Computed values

DLPNO-CCSD(T)/CBS//B3LYP-D4 plus ωB97M-V/SMD solvation gives Ga-P bond breaking by HF(aq) in GaP modeled as a Ga(OH)2(H2O)-PH2 cluster (no further explicit waters, etchant at 1 mol/L, a path on which the metal first binds the new group) (remark: this method missed its lab check; includes the metal's uptake of water; the metal may hold too few waters) a product-complex free energy at 25 °C, referenced to the free reactants of -33.7 kJ/mol.
r²SCAN-D4/SMD//B3LYP-D4 predicts that aqueous Si–O scission in a Si(OSiH3)F2-OSiH3 cluster used to model SiO2 (H2O as the attacking species, F⁻ as the assisting anion) (3 further explicit waters, etchant at 1 mol/L, associative path) (remark: this method missed its lab check) has a product-complex free energy at 25 °C, referenced to the free reactants of 16.1 kJ/mol.
ωB97M-V/SMD//B3LYP-D4 predicts that Si–O bond cleavage in Si(OH)3-OSi(OH)3 (a cluster model of SiO2) by H2O2 in aqueous solution with the reagent's O–O bond left intact (3 further explicit waters, etchant at 1 mol/L, associative path) (remark: this method missed its lab check) has a product-complex free energy at 25 °C, referenced to the free reactants of 45.0 kJ/mol.
ωB97M-V/SMD//B3LYP-D4 predicts that the aqueous cleavage of the Ga-O bond of Ga(OH)2(H2O)-OGa(OH)2(H2O) (a cluster model of Ga2O3) by HF2⁻ with NH4⁺ (3 further explicit waters, etchant at 1 mol/L, its parts already together, a path on which the metal first binds the new group) (remark: this method missed its lab check; includes the metal's uptake of water; the metal may hold too few waters; forms with a further bridge, which can be much lower, were left out) has a product-complex free energy at 25 °C, referenced to the free reactants of -22.5 kJ/mol.